Computed values

ScSi (space group Pnma); r2SCAN meta-GGA; resistivity times mean free path along worst axis: 40.2 ×10⁻¹⁶ Ω m²
Pt3Mg5Ca2 (space group Cmc21); r2SCAN meta-GGA; resistivity times mean free path along worst axis: 23.2 ×10⁻¹⁶ Ω m²
K3ScOs2O9 (space group P-3m1); r2SCAN meta-GGA; resistivity times mean free path along worst axis: 106 ×10⁻¹⁶ Ω m²
Al3PdZr2 (space group R-3m); r2SCAN meta-GGA; resistivity times mean free path along worst axis: 16.3 ×10⁻¹⁶ Ω m²; spin polarisation of current: -10 %
K2InAs2 (space group C2/m); r2SCAN+rVV10; resistivity times mean free path along worst axis: 511 ×10⁻¹⁶ Ω m²
TiVMo2 (space group P4/mmm); r2SCAN meta-GGA; resistivity times mean free path along worst axis: 5.60 ×10⁻¹⁶ Ω m²
AlFeNb (space group Amm2); r2SCAN meta-GGA; resistivity times mean free path along worst axis: 28.0 ×10⁻¹⁶ Ω m²; spin polarisation of current: 23 %
V4ZnGeC2 (space group P-6m2); r2SCAN meta-GGA; resistivity times mean free path along worst axis: 33.9 ×10⁻¹⁶ Ω m²
Nb2NiCaN4 (space group Cmcm); r2SCAN meta-GGA; resistivity times mean free path along worst axis: 68.2 ×10⁻¹⁶ Ω m²; spin polarisation of current: -3 %
MnPtAl (space group P63/mmc); r2SCAN meta-GGA; resistivity times mean free path along worst axis: 11.8 ×10⁻¹⁶ Ω m²; spin polarisation of current: 34 %
Sn2Sc2BaO (space group P4/mmm); r2SCAN meta-GGA; resistivity times mean free path along worst axis: 51.2 ×10⁻¹⁶ Ω m²
Sn2Ni4YLa (space group P-6m2); r2SCAN meta-GGA; resistivity times mean free path along worst axis: 17.1 ×10⁻¹⁶ Ω m²
Sn3Ir4La2Ge (space group P-4m2); r2SCAN meta-GGA; resistivity times mean free path along worst axis: 56.8 ×10⁻¹⁶ Ω m²
MnV5 (space group C2/m); r2SCAN meta-GGA; resistivity times mean free path along worst axis: 11.9 ×10⁻¹⁶ Ω m²
Ba2Pd2Al3 (space group C2/m); r2SCAN meta-GGA; resistivity times mean free path along worst axis: 30.1 ×10⁻¹⁶ Ω m²
Pd6CrTe (space group P4/mmm); r2SCAN meta-GGA; resistivity times mean free path along worst axis: 18.5 ×10⁻¹⁶ Ω m²
FeMnTi (space group Imma); r2SCAN meta-GGA; resistivity times mean free path along worst axis: 13.5 ×10⁻¹⁶ Ω m²; spin polarisation of current: 49 %
Al4Ru5Sc (space group P4/mmm); r2SCAN meta-GGA; resistivity times mean free path along worst axis: 12.4 ×10⁻¹⁶ Ω m²
YPt4Ga2 (space group P42/mnm); r2SCAN meta-GGA; resistivity times mean free path along worst axis: 28.0 ×10⁻¹⁶ Ω m²
Mg5La4Ge6 (space group Cmc21); r2SCAN meta-GGA; resistivity times mean free path along worst axis: 338 ×10⁻¹⁶ Ω m²
YB (space group Cmcm); r2SCAN+rVV10; resistivity times mean free path along worst axis: 17.2 ×10⁻¹⁶ Ω m²
MnSrGe3 (space group P63/mmc); r2SCAN meta-GGA; resistivity times mean free path along worst axis: 32.0 ×10⁻¹⁶ Ω m²; spin polarisation of current: 15 %
AlIr3Y3 (space group Cmcm); r2SCAN meta-GGA; resistivity times mean free path along worst axis: 39.4 ×10⁻¹⁶ Ω m²
Pd8SnTe2 (space group C2/m); r2SCAN meta-GGA; resistivity times mean free path along worst axis: 28.2 ×10⁻¹⁶ Ω m²
VNi3Se3S (space group R3m); r2SCAN meta-GGA; resistivity times mean free path along worst axis: 63.4 ×10⁻¹⁶ Ω m²; spin polarisation of current: -52 %
ZnPd6Sb (space group P4/mmm); r2SCAN meta-GGA; resistivity times mean free path along worst axis: 16.0 ×10⁻¹⁶ Ω m²
Ag3Sr2Ba (space group P4/mmm); r2SCAN meta-GGA; resistivity times mean free path along worst axis: 17.1 ×10⁻¹⁶ Ω m²
NiLaAs (space group P63/mmc); r2SCAN meta-GGA; resistivity times mean free path along worst axis: 67.2 ×10⁻¹⁶ Ω m²
In4MgBa5 (space group P4/mmm); r2SCAN meta-GGA; resistivity times mean free path along worst axis: 46.5 ×10⁻¹⁶ Ω m²
Cu4La2AsP3 (space group P-4m2); r2SCAN meta-GGA; resistivity times mean free path along worst axis: 178 ×10⁻¹⁶ Ω m²
AgTaTi2 (space group P4/mmm); r2SCAN meta-GGA; resistivity times mean free path along worst axis: 27.3 ×10⁻¹⁶ Ω m²
SrPd2SnBi (space group P4/nmm); r2SCAN meta-GGA; resistivity times mean free path along worst axis: 21.0 ×10⁻¹⁶ Ω m²